Task: estimate the GGA-PBEsol result for the (10$\bar{1}$0) facet of Ca$_3$AgGa$_3$Sn$_2$ (P$\bar{6}$2m, hexagonal) (6.3 Å slab).
Answer: surface energy 0.90 J/m2

Task: estimate the MACE-MPA-0 (machine-learned potential) result for the (010) facet of Ti$_5$In (Amm2, orthorhombic) (4.4 Å slab).
Answer: surface energy 1.56 J/m2

Task: estimate the GGA-PBEsol result for the (010) facet of Sr$_3$InAlSi$_2$ (Imm2, orthorhombic) (9.5 Å slab).
Answer: surface energy 0.85 J/m2

Task: estimate the GGA-PBEsol result for the (10$\bar{1}$0) facet of Ba$_2$SrS$_3$ (P$\bar{3}$m1, trigonal) (11.4 Å slab).
Answer: surface energy 0.97 J/m2

Q: What does MACE-MPA-0 (machine-learned potential) give for the (110) facet of Nd$_2$Cu$_2$Cd (Cmmm, orthorhombic) (4.0 Å slab)?
A: The surface energy is 0.97 J/m2.

Q: What does optB88-vdW give for the (010) facet of BaAgSbSe$_3$ (P2$_1$/m, monoclinic) (8.5 Å slab) (remark: doubtful: it includes the strain energy of another functional's geometry)?
A: The surface energy is 0.60 J/m2.

Q: What does GGA-PBEsol give for the (10$\bar{1}$0) facet of MoPd$_5$ (P$\bar{6}$2m, hexagonal) (8.3 Å slab)?
A: The surface energy is 2.05 J/m2.

Q: What does r2SCAN+D3(BJ) give for the (110) surface of Cu2AlTeSe2 (Cmc21) (11.9 Å film)?
A: The surface energy is 0.61 J/m2.